At the HSE06 level, Nb3GaN (Cmcm) (+0.8% biaxial strain in the (001) plane) shows a density of states within about 0.2 eV of the Fermi energy of 0.393 states/eV per atom, an energy difference ΔE with respect to the unstrained lattice of 2.325 meV/atom and a mean biaxial stress (tension positive) of 3.165 GPa.
At the HSE06 level, Al4MgCa (No. 216) shows a density of states within about 0.2 eV of the Fermi energy of 0.423 states/eV per atom.
According to LDA (VWN), IrAgCu2Al4 (P3m1) has a density of states within about 0.2 eV of the Fermi energy of 0.235 states/eV per atom.
At the LDA level, AlB2-type YSi2 (sheared by +1.12% between the [1-100] and [11-20] axes) shows a density of states within about 0.2 eV of the Fermi energy of 0.582 states/eV per atom and an average electron speed at the Fermi level of 6.881 10⁵ m/s.
According to LDA, Cu4AgS4 (No. 164) has a density of states within about 0.2 eV of the Fermi energy of 0.248 states/eV per atom.
According to vdW-DF-cx, W8Nb (No. 139) has a density of states within about 0.2 eV of the Fermi energy of 0.413 states/eV per atom.
According to MS1, Ag7Co (No. 225) (remark: not the ground state) has a density of states within about 0.2 eV of the Fermi energy of 1.144 states/eV per atom, a spin polarization near the Fermi level of -75.10 % and a maximum atom-resolved spin moment of 1.989 μ_B.
At the r2SCAN level, NiV3 (No. 223) (-1% uniaxial deformation along [111]) shows a density of states within about 0.2 eV of the Fermi energy of 1.369 states/eV per atom, an energy difference ΔE with respect to the unstrained lattice of 0.892 meV/atom and a longitudinal stress in uniaxial tension (+) or compression (−) of -2.244 GPa.
According to PBEsol, InAlSc4Si4 (No. 83) (sheared by +4.5% between the [110] and [001] axes) has a density of states within about 0.2 eV of the Fermi energy of 0.362 states/eV per atom, an energy difference ΔE with respect to the unstrained lattice of 10.48 meV/atom and a τ of 4.239 GPa.
According to optPBE-vdW, CuAgIrBr6 (R3) (+1.2% biaxial strain in the (0001) plane) has a density of states within about 0.2 eV of the Fermi energy of 0.906 states/eV per atom.
According to TASK, Cu3NiPt2 (No. 12) has a density of states within about 0.2 eV of the Fermi energy of 0.498 states/eV per atom.
At the r2SCAN level, SnLu3C (No. 221) shows a density of states within about 0.2 eV of the Fermi energy of 0.390 states/eV per atom, a Voigt–Reuss–Hill shear modulus of 75.81 GPa, a Young's modulus E in the Hill approximation of 180.6 GPa, a c11 of 214.4 GPa, a c12 of 38.89 GPa and a c44 of 68.74 GPa.
According to mBEEF, NiCuTi4 (No. 123) (at 2 gigapascals) has a density of states within about 0.2 eV of the Fermi energy of 0.629 states/eV per atom.
According to HSE12s, Sn4Cu2VZr (No. 99) has a density of states within about 0.2 eV of the Fermi energy of 0.320 states/eV per atom.
According to PBEsol, SeO2Br2 (No. 123) has a density of states within about 0.2 eV of the Fermi energy of 0.690 states/eV per atom.
At the HSE06 level, CuMo2Al3 (No. 123) (using the Ti3Mo2Cu cell parameters) (remark: doubtful: the cell isn't fully relaxed) shows a density of states within about 0.2 eV of the Fermi energy of 0.405 states/eV per atom, a c11 of 148.2 GPa, a c12 of 58.01 GPa, a c13 of 107.3 GPa, a c33 of 49.49 GPa and a c44 of 53.81 GPa.